DFT results

crystal	space group	case	functional	remark	result	experimental value
ordered Ba0.5Sr0.5Zr0.5Ti0.5O3	F-43m, no. 216	-	PBEsol+U	doubtful: it includes the strain energy of another functional's geometry	ΔH_mix relative to BaSrTi2O6 (R3m) and BaSrZr2O6 (R3m) -7.093 meV/atom	-
chalcopyrite copper indium diselenide (110) surface	-	6.2 Å thick film	DFT (r2SCAN)	-	E_vac − E_CBM 4.33 eV	CuInSe2 (chalcopyrite, I-42d): electron affinity = 4.6 eV (p-type)
ZrNi4Zn	F-43m	neutral Zr vacancy, 24-atom cell, from the pure elements	PET-MAD-S 1.6 (machine-learned potential)	-	E_form 4.57 eV	-
ThSc3As4	Pm-3m	neutral Sc vacancy, 32-atom cell, from the pure elements	DFT-LDA	doubtful: it includes the strain energy of another functional's geometry	E_form 4.16 eV	-
Ag2CuSn	Pmn2_1, no. 31	-	DFT (PBEsol)	-	DOS near EF (about ±0.2 eV) 0.256 states/eV per atom	-
ordered Si1.5Ge0.5C (100) surface	Imm2, no. 44	8.0 Å thick film	DFT (PBEsol)	-	E_vac − E_CBM 5.00 eV	-
ordered Hf0.5Zr0.5S2	P-3m1, no. 164	As-on-S substitution (next to 3 Hf), +1.5% biaxial strain in the (0001) plane, 1/16 doping	DFT (r2SCAN)	doubtful	net μ_spin per cell 0.312 Bohr magnetons; maximum local spin moment 0.086 Bohr magnetons	-
SrCuFeO3 (010) surface	Amm2, no. 38	7.9 Å thick film	DFT (PBEsol)	-	DOS near EF (about ±0.2 eV) 0.384 states/eV per atom; degree of spin polarisation around EF -98.42 %; maximum local spin moment 3.024 Bohr magnetons	-
Al3InGa2P3As3	Cm, no. 8	-	HSE06@PBE	-	calculated bandgap 2.09 eV	-
Ga4Al2PN5	C2, no. 5	-	DFT (PBEsol)	-	polycrystalline shear modulus in the Voigt-Reuss-Hill approximation 89.38 GPa; Hill-averaged Young's modulus 226.6 GPa; highest Γ-point phonon frequency of the simulation cell 664.6 cm-1; ΔH_mix relative to Ga2AlN3 (I-4m2) and Ga2AlP3 (I-4m2) 163.8 meV/atom; polycrystalline Poisson's ratio ν (Hill average) 0.268; estimated Vickers hardness (empirical correlation) 13.50 GPa	-
HfTa2C3	Cmcm, no. 63	-	DFT (PBEsol)	-	lattice constant a 4.493 Å; lattice parameter b 13.48 Å; unit-cell parameter c 4.500 Å; crystal density 14.05 g/cm^3; mean NN distance 2.226 Å; separation of the closest pair of atoms 2.218 Å	-
TaMoCo6	Amm2, no. 38	-	DFT (r2SCAN)	doubtful	degree of spin polarisation around EF -21.31 %; maximum local spin moment 0.739 Bohr magnetons	-
KAg2NbS4	I-42m	-	DFT (PBE)	-	atomic volume 26.0 A^3/atom	-
Sn2S3Te	Pm	-	PBE+D3(BJ)	-	DOS near EF (about ±0.4 eV) 0.171 states/eV per atom	-
ScInGa2O6	Cm, no. 8	-	DFT (PBE)	-	effective mass of electrons 0.30 m0	-
ScGaIn2O6	R3	-	DFT (PBEsol)	-	ΔH_mix relative to ScInO3 (R3c) and GaInO3 (R3c) 3.065 meV/atom	-